bixbyite indium oxide, Tc_In center, charge +2, spin 1, on the In site with 6 O at a mean 2.19 Å, about C2 symmetry, nucleus: In with 6 O at 2.12 to 2.36 Å, 3.87 Å from the atom with the most spin, mean of 2 alike; DD-PBE0 on HSE06 geometries; quadrupole coupling eQVzz/h of ¹¹⁵In: 234 MHz; net spin on the atom (in its Voronoi cell): 0.002 electrons